DFT (r2SCAN) run on ZrTiSi2 (Pmc2_1), uniaxial [001] strain of -1% finished: N(E) within ~0.2 eV of EF = 0.266 states/eV per atom, E_strain = 0.964 meV/atom, σ (uniaxial, tension positive) = -1.839 GPa
DFT-PBE run on Cs2O (R-3m), biaxial ε∥ = -1%, (0001) plane finished: relative change in the (0001) interplanar spacing = 0.640 %
DFT (r2SCAN) run on CuCo2 (P-6m2) (remark: doubtful: it includes the strain energy of another functional's geometry) finished: ΔEf = 0.08 eV atom⁻¹
PBE+D3(BJ) run on SnMoS4 (Cm) finished: N(E) within ~0.2 eV of EF = 0.333 states/eV per atom
MACE-MPA-0 (machine-learned potential) run on Lu2ScAlO6 (P4/mmm) finished: isotropic shear modulus μ (Hill approximation) = 106.0 GPa, Young's modulus E in the Hill approximation = 266.5 GPa, C11 = 326.5 GPa, C12 = 141.5 GPa, C13 = 87.05 GPa, C33 = 359.6 GPa
DFT (r2SCAN) run on Sn3Se4S2, 2D form, uniaxial strain of +1% in the sheet plane, transverse to the shortest primitive vector finished: E_vac − E_VBM = 6.58 eV
hybrid DFT (HSE06) run on lanarkite (Pb2SO5), uniaxial [010] strain of -3% finished: computed Eg = 4.32 eV
DFT-PBEsol run on Ni3Au3Sn2 (Pm), fixed Ni3Cu3Sn2 cell finished: computed Eg = 0.00 eV
HSE06@PBE run on K3Na2Cl5 (Immm) finished: computed Eg = 6.41 eV
DFT-PBEsol run on beta-Y2Si2O7 (C2/m) finished: effective mass of electrons = 0.51 mₑ
PET-OMat-S (machine-learned potential) run on CaMnO2 (C2/m), biaxial ε∥ = -2.4%, (001) plane finished: E_strain = 11.61 meV/atom, average in-plane normal stress (+ tensile, − compressive) = -6.317 GPa
DFT-PBEsol run on Co6Cu (R-3m), -1% biaxial strain in the (0001) plane finished: N(E) within ~0.2 eV of EF = 0.961 states/eV per atom, spin polarisation near the Fermi level = -66.86 %, maximum local spin moment = 1.648 μB, E_strain = 3.553 meV/atom, average in-plane normal stress (+ tensile, − compressive) = -5.466 GPa
HSE06@PBE run on HfZrO4 (P-4m2), -1.6% biaxial strain in the (001) plane finished: computed minimum direct band gap = 6.474 eV
DFT-PBE run on WGa2 (P6_3/mmc) finished: N(E) within ~0.4 eV of EF = 0.646 states/eV per atom
DFT-PBE run on Pb3Si (P-4m2) finished: V/N = 36.9 Å³/atom
SevenNet-0 (machine-learned potential) run on ScAlPAs (Pmm2) (remark: without LO-TO splitting) finished: highest optical phonon frequency at Γ = 347 cm⁻¹